[optB88-vdW//rev-vdW-DF2] the reaction MoCp(CO)2(NO)(g) → Mo(s) + 3/2 C2H2(g) + HCN(g) + 3 CO(g) + 1/2 H2(g) (remark: this method missed its lab check, putting depositions too far uphill): ΔE_elec of reaction = 6.22 eV, free energy change of the reaction at 200 °C, 1 bar of each gas = 2.08 eV, free energy change of the reaction at 300 °C, 1 bar of each gas = 1.32 eV, free energy change of the reaction at 400 °C, 1 bar of each gas = 0.56 eV
[optB88-vdW//rev-vdW-DF2] reaction Rh(acac)3(g) + 3 AlH3(N(CH3)3)(g) → Rh(s) + 3 AlH2(acac)(g) + 3 N(CH3)3(g) + 3/2 H2(g), acac: acetylacetonate (remark: this method missed its lab check, putting depositions too far uphill): ΔE_elec of reaction = -3.78 eV, free energy change of the reaction at 200 °C, 1 bar of each gas = -6.58 eV, free energy change of the reaction at 300 °C, 1 bar of each gas = -7.10 eV, free energy change of the reaction at 400 °C, 1 bar of each gas = -7.62 eV
[rev-vdW-DF2] reaction Ru(Me-amd)2(CO)2(g) + 3 HCHO(g) → Ru(s) + 2 C2H4(g) + 4 HCN(g) + 5 CO(g) + 6 H2(g), Me-amd: N,N'-dimethylacetamidinate (remark: this method missed its lab check, putting depositions too far uphill): ΔE_elec of reaction = 11.15 eV, free energy change of the reaction at 200 °C, 1 bar of each gas = 0.76 eV, free energy change of the reaction at 300 °C, 1 bar of each gas = -1.04 eV, free energy change of the reaction at 400 °C, 1 bar of each gas = -2.85 eV